[DFT-PBEsol] molybdenum trioxide, two-dimensional (2D) nanosheet: ionization potential = 8.5 eV
[PBE0@PBE] gallium selenide, two-dimensional (2D) nanosheet, +0.75% biaxial strain in its plane: ionization potential = 6.6 eV
[vdW-DF-cx] InGaSSe, sheet, +4.8% uniaxial strain in its plane, at right angles to a shortest lattice vector (remark: doubtful): ionization potential = 6.2 eV
[MS2] ScBi2SbTe6, two-dimensional (2D) nanosheet (remark: doubtful): ionization potential = 5.5 eV
[DFT-HSE06] germanium selenide, two-dimensional (2D) nanosheet: ionization potential = 4.8 eV
[PBEsol+D3] As2S3, sheet, -2% uniaxial strain in its plane, at right angles to a shortest lattice vector: ionization potential = 5.5 eV
[DFT-PBE] GaIn3Se4, two-dimensional (2D) nanosheet, +1% biaxial strain in its plane (remark: doubtful): ionization potential = 5.8 eV
[DFT-r2SCAN] GeSb2Se2Te2, two-dimensional (2D) nanosheet, +1% uniaxial strain in its plane, at right angles to a shortest lattice vector (remark: doubtful): ionization potential = 4.5 eV
[PBE+D3] BiSbSe3, sheet: ionization potential = 5.6 eV
[DFT-PBEsol] PbAsSe, two-dimensional (2D) nanosheet: ionization potential = 5.7 eV
[PBE+D3(BJ)] BiInSb2Te6, sheet, +1.2% biaxial strain in its plane (remark: doubtful): ionization potential = 5.0 eV
[DFT-PBEsol] ZnSiCl6, sheet: ionization potential = 7.5 eV
[DFT-r2SCAN] MoWS4, two-dimensional (2D) nanosheet, +2% biaxial strain in its plane: ionization potential = 5.9 eV
[DFT-PBEsol] NbOBrI, two-dimensional (2D) nanosheet, +3% biaxial strain in its plane: ionization potential = 5.2 eV
[PBE+D3] As4S3Se3, two-dimensional (2D) nanosheet, on the lattice of Sb4S3Se3 (remark: doubtful): ionization potential = 5.7 eV
[DFT-PBEsol] BAs, sheet: ionization potential = 5.0 eV
[DFT (LDA)] BiSbSe2Te, two-dimensional (2D) nanosheet, +0.75% biaxial strain in its plane: ionization potential = 5.8 eV
[DFT-r2SCAN] W2S3Te, sheet (remark: doubtful): ionization potential = 5.0 eV
[DFT (LDA)] SnGeSeTe, two-dimensional (2D) nanosheet, -1.6% uniaxial strain along a shortest lattice vector (remark: doubtful): ionization potential = 4.2 eV
[DFT-PBEsol] Cr3InO4Cl4, two-dimensional (2D) nanosheet, -0.75% biaxial strain in its plane (remark: doubtful): ionization potential = 5.4 eV
[DFT-PBEsol] Bi2MnTe4, two-dimensional (2D) nanosheet: ionization potential = 4.7 eV
[PBE0@PBE] GeBi2Te4, two-dimensional (2D) nanosheet, +2% uniaxial strain along a shortest lattice vector (remark: doubtful): ionization potential = 5.2 eV
[HSE06@PBE] Sb2O2ClBr, two-dimensional (2D) nanosheet: ionization potential = 7.2 eV
[DFT (LDA)] Ge2TeSe, two-dimensional (2D) nanosheet, +1% uniaxial strain along a shortest lattice vector: ionization potential = 4.7 eV
[HSE06@PBE] stannous chloride, two-dimensional (2D) nanosheet, on the lattice of PbCl2: ionization potential = 7.4 eV
[DFT-PBEsol] PtSn2SSe5, two-dimensional (2D) nanosheet, +3% biaxial strain in its plane (remark: doubtful): ionization potential = 5.9 eV
[DFT-PBE] InBiSe3, two-dimensional (2D) nanosheet, +1.6% biaxial strain in its plane (remark: doubtful): ionization potential = 6.2 eV
[optB86b-vdW] MoWSe4, two-dimensional (2D) nanosheet: ionization potential = 5.4 eV
[DFT-r2SCAN] TiHfSSe3, two-dimensional (2D) nanosheet: ionization potential = 5.7 eV
[HSE03] Cr2F3Cl3, two-dimensional (2D) nanosheet (remark: doubtful): ionization potential = 8.0 eV
[DFT-r2SCAN] MoWTe4, two-dimensional (2D) nanosheet: ionization potential = 5.0 eV
[DFT-HSE06] Sc3SbTe6, two-dimensional (2D) nanosheet (remark: doubtful): ionization potential = 6.1 eV